Calculations on rhombohedral Hf₂W₃Zn [R3̄m] with DFT (r2SCAN) yield a compression modulus of 197 GPa.

With DFT (r2SCAN), we obtain for NaLaMgWO6 [P21] a compression modulus of 136 GPa.

Calculations on rhombohedral FeAl₂VO₆ [R3] with r2SCAN+U yield a compression modulus of 237 GPa.

With DFT (r2SCAN), we obtain for triclinic Cu₅MgO₈ [P1̄] a compression modulus of 113 GPa.

Calculations on In2AlAs3 [Cmc21] with r2SCAN+rVV10 yield a compression modulus of 66 GPa.

Calculations on rhombohedral CrRu₃Si₄ [R3] with DFT (r2SCAN) yield a compression modulus of 219 GPa.

Calculations on monoclinic CuCd₃O₄ [C2/m] with r2SCAN+U yield a compression modulus of 133 GPa.

With DFT (r2SCAN), we obtain for SrBeSi [P63/mmc] a compression modulus of 60 GPa.

With r2SCAN+U+rVV10, we obtain for monoclinic CsFe₁₂Si₁₆O₄₈ [C2] a compression modulus of 56 GPa.

Calculations on tetragonal RbLi₅Ca₃B₂₁F₆ [P4/mmm] with r2SCAN+rVV10 yield a compression modulus of 100 GPa.

Calculations on Nb2VTe4 [P21/m] with r2SCAN+rVV10 yield a compression modulus of 55 GPa.

With DFT (r2SCAN), we obtain for monoclinic NaSrNi₂Ti₈N₁₂ [C2/m] a compression modulus of 207 GPa.